Calculated properties

scalar-relativistic r2SCAN run on isolated neutral Rb–Hf diatomic system, lowest electronic state found, interaction energy divided by the bare nuclear Coulomb repulsion (remark: not checked against measurements) finished: screening function (0.35 Å apart) = 0.0827, screening function (0.4 Å apart) = 0.0646, screening function (0.45 Å apart) = 0.0513, screening function (0.5 Å apart) = 0.0409, screening function (0.6 Å apart) = 0.0257, screening function (0.7 Å apart) = 0.0168
scalar-relativistic r2SCAN run on an isolated pair of neutral Be and Hf atoms, lowest electronic state found, the interaction energy over the bare nuclei's repulsion (remark: not checked against measurements) finished: screening function (0.15 Å apart) = 0.311, screening function (0.2 Å apart) = 0.229, screening function (0.25 Å apart) = 0.173, screening function (0.3 Å apart) = 0.135, screening function (0.35 Å apart) = 0.107, screening function (0.4 Å apart) = 0.0856
scalar-relativistic r2SCAN run on an isolated pair of neutral S and Tl atoms, lowest electronic state found, the interaction energy over the bare nuclei's repulsion (remark: not checked against measurements; lacks spin-orbit coupling, which matters here) finished: screening function (1.6 Å apart) = 0.000738, screening function (1.8 Å apart) = 0.000116, screening function (2 Å apart) = -0.000197, screening function (2.2 Å apart) = -0.000337
scalar-relativistic r2SCAN run on isolated neutral Sr–Y diatomic system, lowest electronic state found, interaction energy divided by the bare nuclear Coulomb repulsion (remark: not checked against measurements) finished: screening function (0.7 Å apart) = 0.0242, screening function (0.8 Å apart) = 0.0176, screening function (0.9 Å apart) = 0.0130, screening function (1 Å apart) = 0.00966, screening function (1.1 Å apart) = 0.00721, screening function (1.2 Å apart) = 0.00537
scalar-relativistic r2SCAN run on isolated neutral Ca–Pd diatomic system, lowest electronic state found, interaction energy divided by the bare nuclear Coulomb repulsion (remark: not checked against measurements) finished: screening function (0.25 Å apart) = 0.181, screening function (0.3 Å apart) = 0.145, screening function (0.35 Å apart) = 0.114, screening function (0.4 Å apart) = 0.0908, screening function (0.45 Å apart) = 0.0737, screening function (0.5 Å apart) = 0.0606
scalar-relativistic r2SCAN run on isolated neutral He–N diatomic system, lowest electronic state found, interaction energy divided by the bare nuclear Coulomb repulsion (remark: not checked against measurements) finished: screening function (0.25 Å apart) = 0.327, screening function (0.3 Å apart) = 0.262, screening function (0.35 Å apart) = 0.209, screening function (0.4 Å apart) = 0.165, screening function (0.45 Å apart) = 0.130, screening function (0.5 Å apart) = 0.102
scalar-relativistic r2SCAN run on an isolated pair of neutral As and Os atoms, lowest electronic state found, the interaction energy over the bare nuclei's repulsion (remark: not checked against measurements) finished: screening function (0.35 Å apart) = 0.0834, screening function (0.4 Å apart) = 0.0651, screening function (0.45 Å apart) = 0.0516, screening function (0.5 Å apart) = 0.0411, screening function (0.6 Å apart) = 0.0258, screening function (0.7 Å apart) = 0.0166
scalar-relativistic r2SCAN run on isolated neutral V–I diatomic system, lowest electronic state found, interaction energy divided by the bare nuclear Coulomb repulsion (remark: not checked against measurements; r2SCAN's free V atom has a configuration that isn't the lowest in CCSD(T)) finished: screening function (1.6 Å apart) = 0.00130, screening function (1.8 Å apart) = 0.000457, screening function (2 Å apart) = -2.94e-05, screening function (2.2 Å apart) = -0.000298